Compound, Space group, System, Method, Remark, Result
the aqueous equilibrium [TaO(OH)4(H2O)]⁻ + Cl⁻ + H⁺ ⇌ [TaOCl(OH)3(H2O)]⁻ + H2O, -, -, r2SCAN-D4/SMD//B3LYP-D4 with no outer waters and a literature proton hydration energy, "not checked against measurements, and ωB97M-V/SMD's mean absolute error on binding constants is 8.1 log units", log K value for the reaction at 25 °C 10.8
elementary step SiF2CH3* + * → CH3* + SiF2* on tetragonal MoSi2(112) with Si termination, -, -, RPBE//rev-vdW-DF2, "only an estimate, as no saddle converged", barrier height from the adsorbed reactant to the transition state 1.19 eV
the reaction CH2NH* → CH2N* + H* on Ru/Si-terminated CsCl-type RuSi(110), -, -, r2SCAN+rVV10//rev-vdW-DF2, the same calculation in rev-vdW-DF2 missed its lab check, barrier height from the adsorbed reactant to the transition state 0.83 eV; ETS − E(gas-phase reactant) -0.56 eV
gas-phase dissociative ionization e⁻ + SnH2Ph → SnH2 + Ph⁺ + 2 e⁻, -, -, r2SCAN-D4//ωB97X-D3(BJ), not checked against measurements, thermochemical threshold at 0 K 10.35 eV
gaseous titanium tetrabromide (TiBr4), -, "Br atom (bonded to Ti; one of 4 alike), isolated molecule", r2SCAN+rVV10, -, bond length d(Br-Ti) 2.32 angstrom
alpha-Al2O3, "R-3c, #167", "La_Al, neutral, La relaxed off the site", GGA-PBEsol, -, on-site force constant of La along the softest direction 14.5 eV/Å²; on-site force constant of La along the intermediate principal axis 33.9 eV/Å²; on-site force constant of La along the stiffest direction 33.9 eV/Å²
Σ19 (116)[1-10] symmetric tilt grain boundary in fcc Ir, -, -, RPBE, the same calculation in r2SCAN missed its lab check; may depend on the cell's size, grain boundary energy 1.541 J m⁻²
gas-phase dissociative ionization e⁻ + B(OEt)2 → B(OEt)⁺ + OEt + 2 e⁻, -, -, ωB97M-V//ωB97X-D3(BJ), not checked against measurements; a structure keeps a stray imaginary mode, thermochemical threshold at 0 K 12.23 eV